Simulation summary

r2SCAN run on amorphous InGaZnO4 (a-InGaZnO4), O atom (bonded to 1 In and 2 Ga; 2.62 Å from the defect) at interstitial H (charge -1; as H on metal; nearest metals Zn at 1.6 Å, In at 2.1 Å, Zn at 2.8 Å, In at 3.0 Å and Ga at 3.3 Å) (remark: such values missed their lab check; a learned potential made the glass; usually not the lowest form at this charge) finished: C_Q (e²qQ/h) of ¹⁷O = 6.72 MHz, asymmetry parameter of the nuclear quadrupole interaction = 0.06